Simulation summary

## first transition state in the aqueous cleavage of the B-O bond of BF2-OSi(OH)3 (a cluster model of borosilicate glass) by H3PO4 with H3O⁺, 3 further explicit waters, etchant at 1 mol/L, its parts already together, associative path; at this point: B-O forms and H transfer
B3LYP-D4/C-PCM results
B-O distance (bond to the leaving group): 1.366 Å
magnitude of the imaginary frequency: 200 cm-1
B-O distance (forming bond): 1.970 Å
angle between the forming bond and the bond to the leaving group: 103 degrees